Simulation summary

crystal & space group & system & functional & remark & ¹⁷⁷Hf Fermi contact hyperfine interaction [MHz] & dipolar ¹⁷⁷Hf hyperfine coupling constant T (A∥ = a$_{iso}$ + 2T) [MHz] \\
\hline
monoclinic hafnium(IV) oxide & P2$_{1}$/c & ruthenium atom occupying a hafnium lattice site (Ru$_{Hf}$), charge -3, spin 1/2, about C1 symmetry, nucleus: Hf with 7 O at 2.07 to 2.33 Å and 1 Ru at 2.67 Å, 2.67 Å from the atom with the most spin & PBEsol on HSE06 geometries & hardly checked against measurements for such a metal; this charge is never the stable one; the isotropic part lacks core polarization & -4.72 & -0.36 \\
hafnon (hafnium(IV) silicate) & - & hafnium-site vacancy (V$_{Hf}$), charge +2, spin 1, about C2 symmetry, nucleus: Hf with 8 O at 2.04 to 2.39 Å, 2.34 Å from the atom with the most spin, mean of 2 alike & DD-PBE0 on HSE06 geometries & the state is in doubt; the isotropic part lacks core polarization & -6.33 & -0.27 \\
ordered Hf$_{0.5}$Zr$_{0.5}$O$_{2}$ & Pc & aluminum atom occupying a hafnium lattice site (Al$_{Hf}$), polar orthorhombic phase, Hf and Zr in alternate (001) planes, charge +1, spin 1, about C1 symmetry, nucleus: Hf with 7 O at 2.02 to 2.23 Å, 3.73 Å from the atom with the most spin & PBEsol on HSE06 geometries & a lower, rearranged state exists; the isotropic part lacks core polarization & -9.94 & -0.19 \\